Calculated properties

- lanthanum scandate/potassium tantalate heterojunction on KTaO3(001): a dielectric-dependent hybrid with spin–orbit coupling (remark: this method failed a lab check: barrier for electrons) electron barrier from the first layer into the second -2.553 eV
- InGaP (In content 43.75%)/In0.3125Ga0.6875As0.625P0.375 heterojunction on GaAs(001): HSE06 with spin–orbit coupling electron barrier from the first layer into the second -0.269 eV, hole barrier from the first layer into the second -0.374 eV, calculated first layer's gap 1.955 eV, calculated second layer's gap 1.312 eV
- In0.25Al0.375Ga0.375Sb/In0.6875Ga0.3125As0.4375Sb0.5625 heterojunction on GaSb(001): HSE06 with spin–orbit coupling electron barrier from the first layer into the second -0.892 eV, hole barrier from the first layer into the second 0.093 eV, calculated first layer's gap 0.932 eV, calculated second layer's gap 0.133 eV
- Si0.25Ge0.75/Ge0.96875Sn0.03125 on Ge(001): HSE06 with spin–orbit coupling electron barrier from the first layer into the second 0.044 eV, hole barrier from the first layer into the second -0.218 eV, calculated first layer's gap 0.788 eV, calculated second layer's gap 0.614 eV
- barium titanate/Sr0.5Ca0.5ZrO3 heterojunction on Sr0.5Pb0.5Sn0.25Ti0.75O3(001): a dielectric-dependent hybrid with spin–orbit coupling (remark: this method failed a lab check: barrier for electrons) electron barrier from the first layer into the second 1.826 eV
- CdSeTe (Te content 6.25%)/Hg0.3125Zn0.6875Se0.1875Te0.8125 heterojunction on GaSb(001): HSE06 with spin–orbit coupling electron barrier from the first layer into the second 0.437 eV, hole barrier from the first layer into the second -0.721 eV, calculated first layer's gap 1.297 eV, calculated second layer's gap 1.013 eV
- LaGa0.25In0.75O3/potassium niobate heterojunction on LaGa0.25In0.75O3(001): a dielectric-dependent hybrid with spin–orbit coupling (remark: this method failed a lab check: barrier for electrons) electron barrier from the first layer into the second -2.000 eV
- strontium zirconate/lead zirconate heterojunction on LaInO3(001): a dielectric-dependent hybrid with spin–orbit coupling (remark: this method failed a lab check: barrier for electrons) electron barrier from the first layer into the second -1.083 eV
- Mg0.125Cd0.125Zn0.75O/MgZnO (Mg content 31.25%) heterojunction on ZnO(0001): HSE06 with spin–orbit coupling electron barrier from the first layer into the second 0.576 eV, calculated first layer's gap 2.399 eV, calculated second layer's gap 3.149 eV
- Cd0.25Mg0.75S/Ge on GaAs(110): HSE06 with spin–orbit coupling (remark: this method failed a lab check: barrier for electrons) electron barrier from the first layer into the second -0.114 eV
- β-(Al0.375Ga0.625)2O3/β-(Al0.125Ga0.875)2O3 heterojunction on β-AlGaO3(010): a dielectric-dependent hybrid with spin–orbit coupling electron barrier from the first layer into the second -0.563 eV, calculated first layer's gap 6.045 eV, calculated second layer's gap 5.470 eV
- In0.125Al0.5Ga0.375As/In0.4375Al0.5625As0.0625P0.9375 heterojunction on GaAs0.9375P0.0625(001): HSE06 with spin–orbit coupling electron barrier from the first layer into the second -0.227 eV, hole barrier from the first layer into the second 0.530 eV, calculated first layer's gap 1.847 eV, calculated second layer's gap 2.151 eV
- barium stannate/lanthanum indate heterojunction on LaInO3(001): a dielectric-dependent hybrid with spin–orbit coupling (remark: this method failed a lab check: barrier for electrons) electron barrier from the first layer into the second 2.290 eV [expt.: the interface of BaSnO3 with LaInO3 (perovskite): conduction band offset 1.6 eV (in size, approximate)]
- BiGaO3/BiAl0.5Lu0.5O3 heterojunction on BiGaO3(001): a dielectric-dependent hybrid with spin–orbit coupling (remark: this method failed a lab check: barrier for electrons) electron barrier from the first layer into the second 0.172 eV
- Al0.375Ga0.625P0.0625Sb0.9375/cadmium selenide heterojunction on InAs(110): HSE06 with spin–orbit coupling (remark: this method failed a lab check: barrier for electrons) electron barrier from the first layer into the second -1.012 eV
- germanium/Hg0.0625Zn0.5Cd0.4375S heterojunction on Ge(110): HSE06 with spin–orbit coupling (remark: this method failed a lab check: barrier for electrons) electron barrier from the first layer into the second -0.251 eV